Calculated properties

amorphous SiO2 with 4.1 OH per nm², intact adsorbed MeOH, coverage 0.69 per nm² by r2SCAN on r2SCAN+rVV10 geometries (remark: one small patch, and a learned potential made the glass; the surface is metastable, as it has a lower form) => adsorption-induced vacuum level shift ΔE_vac (relative to the surface without adsorbate) -0.05 eV
non-crystalline Al2O3 carrying 7.2 OH per nm² of surface, intact adsorbed CH3F, adsorbed at a surface density of 0.90 × 10¹⁴ per cm² by r2SCAN on r2SCAN+rVV10 geometries (remark: one small patch, and a learned potential made the glass; the surface is metastable, as it has a lower form) => adsorption-induced vacuum level shift ΔE_vac (relative to the surface without adsorbate) -0.51 eV
clean Si(100)-p(2×2) surface with asymmetric dimers, reacted Si2H6 (split into 2 × SiH3 (on Si)), adsorbed at a surface density of 0.85 × 10¹⁴ per cm² by r2SCAN on r2SCAN+rVV10 geometries (remark: other products may be lower) => adsorption-induced vacuum level shift ΔE_vac (relative to the surface without adsorbate) -0.17 eV